We ran VASP (PBEsol with hybrid band edges) on cubic GaN:Mg containing 20% cubic AlN (dopant concentration 10^17.2 cm⁻³, growth temperature 950 °C, anion share 1, hydrogen pressure during growth 10^0 bar, annealing temperature 800 °C) (remark: hydrogen from H2 or its compound with the anion, whichever gives it the lower chemical potential) and found that its acceptor ionization energy is 0.190 eV.
When 3C-SiC:VV⁰ [side: Ge, strain (%): (+2, +2, −2)] is calculated with our DFT code (PBE, 216 sites), the D is 782.1 MHz, the contact hyperfine parameter a for ¹³C on site C1 is 60.7 MHz and the ¹³C dipolar hyperfine coupling b at C1 is 21.1 MHz.
We ran r2SCAN+U, scaled to measurement on LiZn2GaO4 (I-42m) and found that its Mn²⁺ emission energy (r2SCAN+U) is 2.42 eV.
We ran DFT-r2SCAN on CsCl-type HfOs(110) surface and found that its work function is 4.54 eV.
We ran HSE06+D3 on ScGaO2 (R3m) and found that its calculated minimum direct energy gap is 2.14 eV and its ρ_calc is 4.47 g/cm^3.
We ran DFT-r2SCAN on AcRuSb2 (P4/nmm) and found that its volume per atom is 27.1 Å³/atom.
When ScW4N6 (P-31m) is calculated with DFT-r2SCAN, the K0 is 305 GPa.
We ran r2SCAN+rVV10 on half-Heusler YbPtBi and found that its ρ_calc is 12.91 g/cm^3, its energy above the convex hull of competing phases is -82 meV atom⁻¹ and its E_coh is 4.61 eV atom⁻¹.
When NaBaThF7 (P21/m) is calculated with r2SCAN+U ΔSCF, scaled to measurement, the estimated E_abs (Eu²⁺, lowest 4f→5d) is 3.44 eV.
We ran r2SCAN+rVV10 on BaPb(OH)4(001) surface (P2) and found that its specific surface energy is 0.18 J m⁻².
When TbNi2As2 (Pnma) (no spin) is calculated with DFT-r2SCAN, the volume per atom is 16.8 Å³/atom.
We ran the RPA on parting layers (on PBE's orbitals, with r2SCAN+D4's spacing and relaxation) on GeSe (germanium selenide) (Pmn2_1) and found that its ACFDT-RPA exfoliation energy E_exf is 19.1 meV Å⁻².